Mg2HfSe4 (space group Cmmm) | r2SCAN+rVV10 | shear modulus of elasticity: 34 GPa | elastic modulus: 83 GPa